DFT results

Compound  Space group  Case  Theory  Transition level above valence band (+1/-1) [eV]  Transition level below conduction band (+1/-1) [eV]
orthorhombic Sr2ZnS3  Pnma, no. 62  Zn-site Li (LiZn)  DD-RSH-CAM  1.00  3.07